Simulation summary

At the PBE level, the neutral F interstitial (Fᵢ) in ordered Ge₀.₈₇₅Si₀.₁₂₅ [#156] (supercell of 32 atoms) shows a largest displacement of a host atom of 0.015 Å.

According to SevenNet-0 (machine-learned potential), AlTaO4 [C2/m] has a ΔH_f of -3.0 eV/atom.